First-principles data

With MGGAC, we obtain for Ti2VN3 [#11] a N(E) within ~0.4 eV of EF of 0.485 states/eV per atom.

With hybrid DFT (HSE06), we obtain for the (001) surface of Rb2CdF4 [I4/mmm] (20.7 Å film) a theoretical minimum direct band gap of 6.658 eV.

Calculations on Fe2Ni3Al3 [Amm2] with DFT (LDA) yield a magnetic moment per atom of 0.38 Bohr magnetons per atom.

Calculations on Fe3Al5 [#123] with r²SCAN-L (remark: doubtful: it includes the strain energy of another functional's geometry) yield a formation enthalpy of -0.33 eV/atom.